First-principles data

With r²SCAN, we obtain for Ba$_2$Zn$_2$(PO$_4$)$_2$(TeO$_3$) [P2$_1$/c] an elastic constant (C44) of 37.9 GPa, an elastic constant (C55) of 24.8 GPa, an elastic constant (C66) of 20.3 GPa, an elastic constant (C15) of -8.2 GPa, an elastic constant (C25) of -2.1 GPa and an elastic constant (C35) of -1.3 GPa.
Calculations on NaBaFe2F9 [P21/c] with r²SCAN+U yield an elastic constant (C11) of 79.6 GPa, an elastic constant (C12) of 33.7 GPa, an elastic constant (C13) of 34.1 GPa, an elastic constant (C22) of 95.4 GPa, an elastic constant (C23) of 41.0 GPa and an elastic constant (C33) of 87.4 GPa.
Calculations on lanthanum iron cobalt silicide (La$_2$FeCoSi$_2$) [P$\bar{4}$m2] with r²SCAN yield an elastic constant (C11) of 138 GPa, an elastic constant (C12) of 13.1 GPa, an elastic constant (C13) of 34.9 GPa, an elastic constant (C33) of 46.9 GPa, an elastic constant (C44) of 24.4 GPa and an elastic constant (C66) of 83.2 GPa.
Calculations on copper tin telluride (Cu$_5$Sn$_2$Te$_7$) [C2] with r²SCAN+rVV10 yield an elastic constant (C44) of 28.1 GPa, an elastic constant (C55) of 19.0 GPa, an elastic constant (C66) of 29.0 GPa, an elastic constant (C15) of -7.6 GPa, an elastic constant (C25) of 0.5 GPa and an elastic constant (C35) of 6.4 GPa.
With r²SCAN, we obtain for scandium tin selenide (Sc$_5$Sn$_3$Se) [P6$_3$/mcm] an elastic constant (C11) of 177 GPa, an elastic constant (C12) of 47.3 GPa, an elastic constant (C13) of 36.8 GPa, an elastic constant (C33) of 128 GPa and an elastic constant (C44) of 49.9 GPa.
With r²SCAN, we obtain for intermetallic MoCoRh$_2$ [Cmcm] an elastic constant (C11) of 493 GPa, an elastic constant (C12) of 150 GPa, an elastic constant (C13) of 133 GPa, an elastic constant (C22) of 432 GPa, an elastic constant (C23) of 188 GPa and an elastic constant (C33) of 469 GPa.
Calculations on intermetallic Sr$_3$Pt$_3$Zn [Cmcm] with r²SCAN yield an elastic constant (C44) of 31.6 GPa, an elastic constant (C55) of 27.5 GPa and an elastic constant (C66) of 31.3 GPa.
Calculations on palladium sulfate (PdSO$_4$) [C2/c] with r²SCAN yield an elastic constant (C44) of 14.5 GPa, an elastic constant (C55) of 39.5 GPa, an elastic constant (C66) of 22.8 GPa, an elastic constant (C15) of -22.4 GPa, an elastic constant (C25) of 6.5 GPa and an elastic constant (C35) of -27.1 GPa.
With r²SCAN, we obtain for Sr$_2$La$_6$Cu$_3$IrO$_{16}$ [C2/m] an elastic constant (C11) of 201 GPa, an elastic constant (C12) of 101 GPa, an elastic constant (C13) of 88.7 GPa, an elastic constant (C22) of 211 GPa, an elastic constant (C23) of 102 GPa and an elastic constant (C33) of 217 GPa.
Calculations on C$_{20}$H$_{10}$La$_2$O$_{18}$ [P$\bar{1}$] with r²SCAN+rVV10 yield an elastic constant (C44) of 21.4 GPa, an elastic constant (C55) of 21.3 GPa, an elastic constant (C66) of 36.0 GPa, an elastic constant (C14) of -5.1 GPa, an elastic constant (C15) of 12.7 GPa and an elastic constant (C16) of -1.7 GPa.
Calculations on C$_8$H$_8$DyNO$_9$ [P$\bar{1}$] with r²SCAN+rVV10 yield an elastic constant (C45) of -3.3 GPa, an elastic constant (C46) of 1.1 GPa and an elastic constant (C56) of -5.1 GPa.
With r²SCAN, we obtain for CaYIr2Al [Imm2] an elastic constant (C11) of 192 GPa, an elastic constant (C12) of 105 GPa, an elastic constant (C13) of 78.6 GPa, an elastic constant (C22) of 226 GPa, an elastic constant (C23) of 59.3 GPa and an elastic constant (C33) of 154 GPa.
With r²SCAN+rVV10, we obtain for brushite CaHPO$_4$·2H$_2$O an elastic constant (C46) of -3.1 GPa.
Calculations on intermetallic SrMg$_4$Ag [Pmma] with r²SCAN yield an elastic constant (C11) of 49.6 GPa, an elastic constant (C12) of 30.7 GPa, an elastic constant (C13) of 24.4 GPa, an elastic constant (C22) of 54.0 GPa, an elastic constant (C23) of 24.0 GPa and an elastic constant (C33) of 55.6 GPa.
Calculations on HoRuGe [Pnma] with r²SCAN yield an elastic constant (C11) of 208 GPa, an elastic constant (C12) of 88.6 GPa, an elastic constant (C13) of 90.1 GPa, an elastic constant (C22) of 208 GPa, an elastic constant (C23) of 132 GPa and an elastic constant (C33) of 193 GPa.
Calculations on Zr2Pd3Cu2 [C2/m] with r²SCAN yield an elastic constant (C46) of 1.6 GPa.